Calculated properties

At the r2SCAN+rVV10 level, tetragonal ZnSiAs2 (100) deposited on TiO2 (112) [I41/amd] shows a W_sep of 0.550 J/m^2, a shortest film–substrate distance of 2.01 Å and a potential step due to the interface dipole of -0.637 eV.

According to r2SCAN+rVV10, hexagonal InN (10-10) deposited on monoclinic BiO2 (100) has a W_sep of 1.15 J/m^2, a shortest film–substrate distance of 2.12 Å and a potential step due to the interface dipole of 0.133 eV.

According to r2SCAN+rVV10, Fddd Ag2SeO4(011) on Cmc21 Sr2Nb2O7(010) has a W_sep of 0.908 J/m^2, a shortest film–substrate distance of 2.15 Å and a potential step due to the interface dipole of 0.261 eV.

According to r2SCAN+rVV10, the Y (0001)–scheelite-type LiYF4 (101) interface (remark: this method failed a lab check: a work of adhesion's change between two substrates) has a W_sep of 0.860 J/m^2, an adhesion energy W_ad (capped at twice the metal's surface energy) of 0.860 J/m^2 and a contact angle of 107 deg.

According to r2SCAN+rVV10, cubic LiCl (100) deposited on tetragonal CuBSe2 (110) has a W_sep of 0.218 J/m^2, a shortest film–substrate distance of 2.89 Å and a potential step due to the interface dipole of 0.124 eV.

At the r2SCAN+rVV10 level, the Fe (110)–ζ-Fe2N-type V2C (110) interface shows a W_sep of 4.22 J/m^2, an adhesion energy W_ad (capped at twice the metal's surface energy) of 4.22 J/m^2, a contact angle of 60.8 deg and an interfacial spacing d of 1.55 Å.

According to r2SCAN+rVV10, hexagonal Sm (0001) deposited on cubic CaO (100) (remark: this method failed a lab check: work of separation) has a W_sep of 1.06 J/m^2.

According to r2SCAN+rVV10, tetragonal La2BiO2 (101) deposited on hexagonal ZnO (11-20) (remark: this method failed a lab check: work of separation) has a W_sep of 1.32 J/m^2.

At the r2SCAN+rVV10 level, rhombohedral Al4C3 (0001) deposited on cubic GeTe (100) shows a W_sep of 0.564 J/m^2, a shortest film–substrate distance of 2.17 Å and a potential step due to the interface dipole of -0.406 eV.

According to r2SCAN+rVV10, tetragonal NbPd3 (112) deposited on tetragonal SnO2 (101) (remark: this method failed a lab check: work of separation) has a W_sep of 2.80 J/m^2.

According to r2SCAN+rVV10, tetragonal IrO2 (110) deposited on cubic ZrRh3 (100), lattice match 2 has a W_sep of 3.77 J/m^2, a shortest film–substrate distance of 2.09 Å and a work function of IrO2 minus that of ZrRh3 of 1.46 eV.

At the r2SCAN+rVV10 level, trigonal PbSb2O6 (10-12) deposited on cubic SrTiO3 (100) shows a W_sep of 1.47 J/m^2, a shortest film–substrate distance of 1.92 Å and a potential step due to the interface dipole of 0.408 eV.

At the r2SCAN+rVV10 level, cubic Ar (111) deposited on hexagonal WSe2 (0001) shows a W_sep of 0.135 J/m^2, a shortest film–substrate distance of 3.81 Å and a potential step due to the interface dipole of -0.0732 eV.

At the r2SCAN+rVV10 level, cubic BaF2 (111) deposited on rhombohedral GeSb2Te4 (0001) shows a W_sep of 0.297 J/m^2, a shortest film–substrate distance of 3.49 Å and a potential step due to the interface dipole of 0.0751 eV.

At the r2SCAN+rVV10 level, cubic SrF2 (111) deposited on rhombohedral RbSmO2 (0001) shows a W_sep of 0.133 J/m^2, a shortest film–substrate distance of 3.06 Å and a potential step due to the interface dipole of 0.129 eV.

According to r2SCAN+rVV10, P63/mmc Co(0001) on P-6m2 NbN(10-10) has a W_sep of 2.86 J/m^2, a shortest film–substrate distance of 1.91 Å and a work function of Co minus that of NbN of -0.391 eV.